Compound & Space group & System & Theory & Remark & Mean electron effective mass [electron masses] \\
\hline
K4HClBr2 & P2/m & - & TM & - & 0.82 \\
PbCaSO6 & P312 & - & TASK & - & 0.62 \\
ordered CsAuTe0.5Se2.5 & C2 & - & r²SCAN & - & 0.41 \\
sodium lithium telluride (NaLiTe) & P4/nmm & - & GGA-PBEsol & doubtful & 0.20 \\
Al3P2As & I-4m2 & - & WC & doubtful & 0.32 \\
ZnSiN2 (zinc silicon nitride) & R-3m & +2.4% [0001] uniaxial strain, lateral dimensions fixed & mBJ & - & 0.48 \\
Li2SiN2 & I4/mmm & - & GGA-PBEsol & - & 0.34 \\
CsIF6 (cesium hexafluoroiodate(V)) & R-3m & - & GGA-PBEsol & doubtful & 2.87 \\
AlGaMgSe2Te2 & C2 & - & r²SCAN+rVV10 & - & 0.31 \\
gallium aluminum tungsten oxide (GaAlWO6) & P-31c & - & BEEF-vdW & - & 1.01 \\
AlGaInP2As & Cm & - & r²SCAN+D4 & - & 0.14 \\
ordered Sn0.75Ge0.25S2 & C2 & - & DFT-LDA & doubtful: it relaxed to a cell whose proportions differ from the given one's by over 8% & 0.25 \\
gold cadmium aluminum sulfide (AuCdAlS3) & Cm & - & GGA-PBEsol & - & 0.14 \\
yttrium scandium gallium nitride (Y3Sc2Ga2N7) & I4/mmm & - & HSE12s & - & 0.28 \\
ordered Al0.5Ga0.5OCl & Pmm2 & - & r²SCAN+rVV10 & - & 0.44 \\
Al2GaBN4 & I-4 & - & MS1 & - & 0.45 \\
Ba3NF3 & Pm-3m & - & r²SCAN & - & 0.51 \\
AlNaPo2 & I4/mcm & - & r²SCAN & - & 0.27 \\
Na2Cs2OI2 & I4/mmm & - & DFT-LDA & - & 0.29 \\
GaAl6P4As3 & R3m & - & r²SCAN & - & 0.34 \\
ordered Hf0.5Zr0.5SnS4 & Cm & - & DFT-LDA & doubtful & 0.57 \\
CsKRb2Mg4P4 & I4mm & - & AM05 & - & 0.19 \\
ordered Hg0.25Mg0.75Te0.5Se0.5 & Cmm2 & - & MS0 & - & 0.16 \\
Mg2CdHgTe4 & I-4 & - & HISS+SOC & - & 0.15 \\
sodium silver scandium chloride (NaAg2ScCl6) & R-3 & - & r²SCAN & doubtful & 2.51 \\
CaZn2SO6 & R-3 & - & r²SCAN & - & 0.40 \\
Sr2CuAgP2 & P-6m2 & - & HSE & - & 0.70 \\
lithium magnesium tin sulfide (Li2MgSnS4) & P2/m & - & r²SCAN & - & 0.44 \\
silver zinc indium selenide (AgZn2InSe4) & I-42m & - & r²SCAN & - & 0.10 \\
Bi3SbSe2Te4 & Pm & - & HSE06+D3(BJ) & - & 0.09 \\
bismuth indium sulfide (BiInS3) & R-3 & - & r²SCAN+D3(BJ) & - & 0.29 \\
ordered Hg0.4Zn0.6S0.4Te0.6 & Imm2 & - & r²SCAN+D3(BJ)-ATM & - & 0.06 \\